DFT results

Task: estimate the DFT (PBEsol) result for Rb2NbSeCl5 (space group I4mm) (at 4 GPa) (remark: doubtful).
Answer: static relative permittivity 8.2

Q: What does r2SCAN meta-GGA give for Cs2HOCl (space group P21/m) (on the lattice of Rb2HOCl)?
A: The static relative permittivity is 6.1.